r2SCAN+rVV10 gives the (001) facet of AuNi [P4/nmm] (film 13.9 angstroms in thickness) a calculated band gap of 0.0 eV. HSE06@PBE gives ordered AlP0.2Sb0.8 [Imm2] a calculated band gap of 1.3 eV. PBEsol+DMFT predicts that the (100) surface of RhCo [I41/amd] (3.6 Å film) has a calculated band gap of 0.0 eV. r2SCAN-L predicts that La2O3 [R-3c] (remark: doubtful: the cell isn't fully relaxed) has a calculated band gap of 3.9 eV. Measurements on La2O3 (hexagonal, P-3m1) find a band gap of 5.8 eV. HISS predicts that the (10-11) facet of Ca2BaP2 [P-3m1] (film 7.2 angstroms in thickness) has a calculated band gap of 2.5 eV. HSE06 gives the (11-20) facet of AgPdMgSr [R3m] (film 11.5 angstroms in thickness) a calculated band gap of 0.0 eV. PBEsol+DMFT gives the (001) facet of Ti5C4O [Immm] (film 7.6 angstroms in thickness) a calculated band gap of 0.0 eV. HSE06 predicts that Pb2AcNaSe3S [Imm2] has a calculated band gap of 1.4 eV. r2SCAN predicts that the (110) facet of AgScLa2 [P4mm] (film 20.1 angstroms in thickness) has a calculated band gap of 0.0 eV. r2SCAN predicts that the (100) facet of Ni3GeSi2 [P2_1/m] (film 11.4 angstroms in thickness) has a calculated band gap of 0.0 eV. HSE06 gives CoSeBr [C2/m] a calculated band gap of 1.8 eV. PBEsol predicts that La6CN2 [P-1] has a calculated band gap of 0.0 eV. PBEsol predicts that Co2LuY3Mg3 [Pm] has a calculated band gap of 0.0 eV. HSE06 gives In2ScYN4 [P4mm] a calculated band gap of 1.6 eV. HSE06 gives Ni5Pd4CoFe [Cm] a calculated band gap of 0.0 eV. r2SCAN predicts that the (100) facet of Zr2Sr2Sb2OF2 [I4/mmm] (film 4.3 angstroms in thickness) (remark: doubtful: the gap is so narrow that the bands may be crossed or inverted) has a calculated band gap of 0.1 eV. optB88-vdW predicts that the (001) surface of LiPF6 [Fm-3m] (14.6 Å film) has a calculated band gap of 7.7 eV. r2SCAN gives Cd3Ir4Si [Fmmm] a calculated band gap of 0.0 eV. r2SCAN predicts that RbNaHgF6 [P312] (remark: doubtful: the cells may differ in a second way, such as a distortion that only some of them made, so their differences needn't come from the stated change) has a calculated band gap of 0.0 eV. r2SCAN predicts that the (100) facet of AlGa2Ta [I4/mmm] (film 11.4 angstroms in thickness) has a calculated band gap of 0.0 eV. HSE06 predicts that the (110) facet of NiK2F6 [Fm-3m] (film 11.4 angstroms in thickness) has a calculated band gap of 4.5 eV. HSE06 gives the (101) facet of Rh5ZrSc4 [P4/mmm] (film 12.4 angstroms in thickness) a calculated band gap of 0.0 eV. HSE06 predicts that the (11-20) facet of AlHf4C2Se [P-6m2] (film 6.6 angstroms in thickness) has a calculated band gap of 0.0 eV. PBEsol predicts that the (100) facet of MnRaSbF [P4/nmm] (film 4.5 angstroms in thickness) (remark: not the ground state) has a calculated band gap of 0.0 eV.